tantalum(III) nitride (TaN) in P-6m2, vacancy-mediated palladium diffusion, N sublattice, paired with V_N, rich limits at the elemental references or the onset of spontaneous vacancy formation, other compounds not considered / optB86b-vdW on r2SCAN geometries (remark: the same calculation in r2SCAN missed its lab check; diffusion in real samples may be far faster) / diffusion activation energy at the equilibrium vacancy concentration under Ta-rich conditions: 5.18 eV / diffusion activation energy at the equilibrium vacancy concentration under N-rich conditions: 7.85 eV
hafnium(III) nitride (HfN) in Fm-3m, vacancy-mediated cadmium diffusion, Hf sublattice, paired with V_Hf, rich limits at the elemental references or the onset of spontaneous vacancy formation, other compounds not considered / RPBE on r2SCAN geometries (remark: the same calculation in r2SCAN missed its lab check; diffusion in real samples may be far faster) / diffusion activation energy at the equilibrium vacancy concentration under Hf-rich conditions: 4.72 eV / diffusion activation energy at the equilibrium vacancy concentration under N-rich conditions: 3.95 eV
gold dialuminide (AuAl2) in Fm-3m, vacancy-mediated hafnium diffusion, Al sublattice, paired with V_Al, rich limits at the elemental references or the onset of spontaneous vacancy formation, other compounds not considered / RPBE on r2SCAN geometries (remark: the same calculation in r2SCAN missed its lab check; diffusion in real samples may be far faster) / diffusion activation energy at the equilibrium vacancy concentration under Au-rich conditions: 1.57 eV / diffusion activation energy at the equilibrium vacancy concentration under Al-rich conditions: 2.19 eV
rhodium aluminide (RhAl) in Pm-3m, vacancy-mediated manganese diffusion, Rh sublattice, paired with V_Rh, rich limits at the elemental references or the onset of spontaneous vacancy formation, other compounds not considered / r2SCAN (remark: this method missed its lab check; an upper bound; diffusion in real samples may be far faster) / diffusion activation energy at the equilibrium vacancy concentration under Rh-rich conditions: 5.26 eV / diffusion activation energy at the equilibrium vacancy concentration under Al-rich conditions: 3.48 eV
molybdenum monocarbide (MoC) in P-6m2, vacancy-mediated manganese diffusion, C sublattice, paired with V_C, rich limits at the elemental references or the onset of spontaneous vacancy formation, other compounds not considered / r2SCAN (remark: this method missed its lab check; diffusion in real samples may be far faster) / diffusion activation energy at the equilibrium vacancy concentration under Mo-rich conditions: 4.07 eV / diffusion activation energy at the equilibrium vacancy concentration under C-rich conditions: 4.50 eV
tantalum disilicide (TaSi2) in P6222, vacancy-mediated hafnium diffusion, Ta sublattice, paired with V_Ta, rich limits at the elemental references or the onset of spontaneous vacancy formation, other compounds not considered / optB86b-vdW on r2SCAN geometries (remark: the same calculation in r2SCAN missed its lab check; an upper bound; diffusion in real samples may be far faster) / diffusion activation energy at the equilibrium vacancy concentration under Ta-rich conditions: 8.49 eV / diffusion activation energy at the equilibrium vacancy concentration under Si-rich conditions: 7.13 eV
niobium trialuminide (NbAl3) in I4/mmm, vacancy-mediated tin diffusion, Al sublattice, paired with V_Al, rich limits at the elemental references or the onset of spontaneous vacancy formation, other compounds not considered / optB86b-vdW on r2SCAN geometries (remark: the same calculation in r2SCAN missed its lab check; diffusion in real samples may be far faster) / diffusion activation energy at the equilibrium vacancy concentration under Nb-rich conditions: 2.13 eV / diffusion activation energy at the equilibrium vacancy concentration under Al-rich conditions: 2.69 eV
hafnium diboride (HfB2) in P6/mmm, vacancy-mediated nickel diffusion, Hf sublattice, paired with V_Hf, rich limits at the elemental references or the onset of spontaneous vacancy formation, other compounds not considered / optB86b-vdW on r2SCAN geometries (remark: the same calculation in r2SCAN missed its lab check; may not be converged with the cell's size; a lower path may be missing; diffusion in real samples may be far faster) / diffusion activation energy at the equilibrium vacancy concentration under Hf-rich conditions: 9.23 eV / diffusion activation energy at the equilibrium vacancy concentration under B-rich conditions: 6.11 eV
molybdenum mononitride (MoN) in Pnma, vacancy-mediated rhodium diffusion, replacing molybdenum, paired with a molybdenum vacancy, axes b < c < a, rich limits from the pure elements or spontaneous vacancy formation, competing compounds not considered / RPBE on r2SCAN geometries (remark: the same calculation in r2SCAN missed its lab check; the perfect host can distort, which makes this less sure; diffusion in real samples may be far faster) / diffusion activation energy at the equilibrium vacancy concentration under Mo-rich conditions: 2.80 eV / diffusion activation energy at the equilibrium vacancy concentration under N-rich conditions: 2.36 eV
titanium monosilicide (TiSi) in Pnma, vacancy-mediated indium diffusion, replacing silicon, paired with a silicon vacancy, axes b < c < a, rich limits from the pure elements or spontaneous vacancy formation, competing compounds not considered / PBEsol on r2SCAN geometries (remark: the same calculation in r2SCAN missed its lab check; diffusion in real samples may be far faster) / diffusion activation energy at the equilibrium vacancy concentration under Ti-rich conditions: 4.25 eV / diffusion activation energy at the equilibrium vacancy concentration under Si-rich conditions: 5.96 eV
RuSi in Pm-3m, Zn migration by the vacancy mechanism, on Si's site, paired with a vacancy of Si, rich limits set by the pure elements or spontaneous vacancies, ignoring other compounds / optB86b-vdW on r2SCAN geometries (remark: the same calculation in r2SCAN missed its lab check; may not be converged with the cell's size; diffusion in real samples may be far faster) / diffusion activation energy at the equilibrium vacancy concentration under Ru-rich conditions: 1.99 eV / diffusion activation energy at the equilibrium vacancy concentration under Si-rich conditions: 2.59 eV
zirconium disilicide (ZrSi2) in Cmcm, vacancy-mediated indium diffusion, substitutional on the Si site, bound to V_Si, lattice parameters c < a < b, chemical-potential bounds set by elemental phases or spontaneous vacancies, no competing compounds / PBEsol on r2SCAN geometries (remark: the same calculation in r2SCAN missed its lab check; diffusion in real samples may be far faster) / diffusion activation energy at the equilibrium vacancy concentration under Zr-rich conditions: 1.12 eV / diffusion activation energy at the equilibrium vacancy concentration under Si-rich conditions: 2.26 eV
Mo3Si in Pm-3n, Ni migration by the vacancy mechanism, on Mo's site, paired with a vacancy of Mo, rich limits set by the pure elements or spontaneous vacancies, ignoring other compounds / optB86b-vdW on r2SCAN geometries (remark: the same calculation in r2SCAN missed its lab check; an upper bound; diffusion in real samples may be far faster) / diffusion activation energy at the equilibrium vacancy concentration under Mo-rich conditions: 3.72 eV / diffusion activation energy at the equilibrium vacancy concentration under Si-rich conditions: 3.31 eV
Ti2CN in I41/amd, Pt migration by the vacancy mechanism, an ordered alloy, on Ti's site, paired with a vacancy of Ti / PBEsol on r2SCAN geometries (remark: the same calculation in r2SCAN missed its lab check; diffusion in real samples may be far faster) / activation energy for diffusion including the vacancy formation energy relative to bulk titanium: 9.46 eV
OsAl intermetallic in Pm-3m, vacancy-mediated zirconium diffusion, Zr_Os + V_Os start, lowest-energy pair with Zr on the Al site, rich limits from the elemental phases or spontaneous vacancy formation, competing phases ignored / PBEsol on r2SCAN geometries (remark: the same calculation in r2SCAN missed its lab check; an upper bound; diffusion in real samples may be far faster) / diffusion activation energy at the equilibrium vacancy concentration under Os-rich conditions: 4.33 eV / diffusion activation energy at the equilibrium vacancy concentration under Al-rich conditions: 3.63 eV
ZrN in Fm-3m, Cd migration by the vacancy mechanism, on Zr's site, paired with a vacancy of Zr, rich limits set by the pure elements or spontaneous vacancies, ignoring other compounds / r2SCAN (remark: this method missed its lab check; diffusion in real samples may be far faster) / diffusion activation energy at the equilibrium vacancy concentration under Zr-rich conditions: 6.21 eV / diffusion activation energy at the equilibrium vacancy concentration under N-rich conditions: 3.99 eV
vanadium(III) nitride (VN) in P-6m2, vacancy-mediated zirconium diffusion, substitutional on the V site, paired with a V vacancy, chemical potentials limited by the elemental phases or spontaneous vacancy formation, competing compounds neglected / r2SCAN (remark: this method missed its lab check; a structure wasn't relaxed in its final electronic state; diffusion in real samples may be far faster) / diffusion activation energy at the equilibrium vacancy concentration under V-rich conditions: 6.36 eV / diffusion activation energy at the equilibrium vacancy concentration under N-rich conditions: 3.65 eV
Ti5Si3 in P63/mcm, Nb migration by the vacancy mechanism, on Ti's site, paired with a vacancy of Ti, rich limits set by the pure elements or spontaneous vacancies, ignoring other compounds / RPBE on r2SCAN geometries (remark: the same calculation in r2SCAN missed its lab check; diffusion in real samples may be far faster) / diffusion activation energy at the equilibrium vacancy concentration under Ti-rich conditions: 5.49 eV / diffusion activation energy at the equilibrium vacancy concentration under Si-rich conditions: 4.29 eV
Ta2AlC in P63/mmc, Sn migration by the vacancy mechanism, on Al's site, paired with a vacancy of Al / optB86b-vdW on r2SCAN geometries (remark: the same calculation in r2SCAN missed its lab check; diffusion in real samples may be far faster) / activation energy for diffusion including the vacancy formation energy relative to bulk aluminum: 3.28 eV
Ti3SiC2 in P63/mmc, Fe migration by the vacancy mechanism, on Si's site, paired with a vacancy of Si / PBEsol on r2SCAN geometries (remark: the same calculation in r2SCAN missed its lab check; a lower path may be missing; diffusion in real samples may be far faster) / activation energy for diffusion including the vacancy formation energy relative to bulk silicon: 3.39 eV
tantalum(IV) carbide (TaC) in Fm-3m, vacancy-mediated iron diffusion, Ta sublattice, paired with V_Ta, rich limits at the elemental references or the onset of spontaneous vacancy formation, other compounds not considered / r2SCAN (remark: this method missed its lab check; diffusion in real samples may be far faster) / diffusion activation energy at the equilibrium vacancy concentration under Ta-rich conditions: 7.11 eV / diffusion activation energy at the equilibrium vacancy concentration under C-rich conditions: 6.48 eV
Ru2Al3 intermetallic in I4/mmm, vacancy-mediated potassium diffusion, Ru sublattice, paired with V_Ru, rich limits at the elemental references or the onset of spontaneous vacancy formation, other compounds not considered / optB86b-vdW on r2SCAN geometries (remark: the same calculation in r2SCAN missed its lab check; may not be converged with the cell's size; diffusion in real samples may be far faster) / diffusion activation energy at the equilibrium vacancy concentration under Ru-rich conditions: 4.53 eV / diffusion activation energy at the equilibrium vacancy concentration under Al-rich conditions: 2.85 eV
iridium monosilicide (IrSi) in Pnma, vacancy-mediated hafnium diffusion, Ir-substitutional, in a pair with V_Ir, axes chosen so that c > a > b, rich limits at Δμi = 0 or zero vacancy formation energy, whichever is reached first, without other compounds / optB86b-vdW on r2SCAN geometries (remark: the same calculation in r2SCAN missed its lab check; diffusion in real samples may be far faster) / diffusion activation energy at the equilibrium vacancy concentration under Ir-rich conditions: 4.03 eV / diffusion activation energy at the equilibrium vacancy concentration under Si-rich conditions: 2.74 eV
tungsten hemicarbide (W2C) in P-31m, vacancy-mediated platinum diffusion, W sublattice, paired with V_W, rich limits at the elemental references or the onset of spontaneous vacancy formation, other compounds not considered / PBEsol on r2SCAN geometries (remark: the same calculation in r2SCAN missed its lab check; diffusion in real samples may be far faster) / diffusion activation energy at the equilibrium vacancy concentration under W-rich conditions: 4.49 eV / diffusion activation energy at the equilibrium vacancy concentration under C-rich conditions: 4.38 eV
dipalladium silicide (Pd2Si) in P-62m, vacancy-mediated gold diffusion, Pd sublattice, paired with V_Pd, rich limits at the elemental references or the onset of spontaneous vacancy formation, other compounds not considered / RPBE on r2SCAN geometries (remark: the same calculation in r2SCAN missed its lab check; diffusion in real samples may be far faster) / diffusion activation energy at the equilibrium vacancy concentration under Pd-rich conditions: 2.35 eV / diffusion activation energy at the equilibrium vacancy concentration under Si-rich conditions: 1.36 eV
nickel monoaluminide (NiAl) in Pm-3m, vacancy-mediated indium diffusion, In_Ni + V_Ni start, lowest-energy pair with In on the Al site, rich limits from the elemental phases or spontaneous vacancy formation, competing phases ignored / RPBE on r2SCAN geometries (remark: the same calculation in r2SCAN missed its lab check; an upper bound; diffusion in real samples may be far faster) / diffusion activation energy at the equilibrium vacancy concentration under Ni-rich conditions: 3.08 eV / diffusion activation energy at the equilibrium vacancy concentration under Al-rich conditions: 2.04 eV
RuTi intermetallic in Pm-3m, vacancy-mediated rhenium diffusion, Ti sublattice, paired with V_Ti, rich limits at the elemental references or the onset of spontaneous vacancy formation, other compounds not considered / r2SCAN (remark: this method missed its lab check; may not be converged with the cell's size; diffusion in real samples may be far faster) / diffusion activation energy at the equilibrium vacancy concentration under Ru-rich conditions: 5.51 eV / diffusion activation energy at the equilibrium vacancy concentration under Ti-rich conditions: 7.21 eV
titanium (Ti) in P63/mmc, vacancy-mediated scandium diffusion, substitutional on the Ti site, paired with V_Ti / PBEsol on r2SCAN geometries (remark: the same calculation in r2SCAN missed its lab check on differences between solutes; a structure wasn't relaxed in its final electronic state) / activation energy of diffusion with equilibrium vacancies: 2.63 eV / activation energy of diffusion at a fixed vacancy concentration: 0.41 eV
molybdenum monophosphide (MoP) in P-6m2, vacancy-mediated palladium diffusion, P sublattice, paired with V_P, rich limits at the elemental references or the onset of spontaneous vacancy formation, other compounds not considered / optB86b-vdW on r2SCAN geometries (remark: the same calculation in r2SCAN missed its lab check; diffusion in real samples may be far faster) / diffusion activation energy at the equilibrium vacancy concentration under Mo-rich conditions: 3.43 eV / diffusion activation energy at the equilibrium vacancy concentration under P-rich conditions: 4.80 eV
ZrC in Fm-3m, Si migration by the vacancy mechanism, on C's site, paired with a vacancy of C, rich limits set by the pure elements or spontaneous vacancies, ignoring other compounds / RPBE on r2SCAN geometries (remark: the same calculation in r2SCAN missed its lab check; diffusion in real samples may be far faster) / diffusion activation energy at the equilibrium vacancy concentration under Zr-rich conditions: 2.35 eV / diffusion activation energy at the equilibrium vacancy concentration under C-rich conditions: 3.23 eV
iridium(IV) oxide (IrO2) in P42/mnm, vacancy-mediated platinum diffusion, Ir sublattice, paired with V_Ir, rich limits at the elemental references or the onset of spontaneous vacancy formation, other compounds not considered / optB86b-vdW on r2SCAN geometries (remark: the same calculation in r2SCAN missed its lab check; a structure wasn't relaxed in its final electronic state; diffusion in real samples may be far faster) / diffusion activation energy at the equilibrium vacancy concentration under Ir-rich conditions: 7.53 eV / diffusion activation energy at the equilibrium vacancy concentration under O-rich conditions: 4.69 eV
nickel disilicide (NiSi2) in Fm-3m, vacancy-mediated lithium diffusion, Si sublattice, paired with V_Si, rich limits at the elemental references or the onset of spontaneous vacancy formation, other compounds not considered / RPBE on r2SCAN geometries (remark: the same calculation in r2SCAN missed its lab check; may not be converged with the cell's size; an upper bound; diffusion in real samples may be far faster) / diffusion activation energy at the equilibrium vacancy concentration under Ni-rich conditions: 1.61 eV / diffusion activation energy at the equilibrium vacancy concentration under Si-rich conditions: 2.08 eV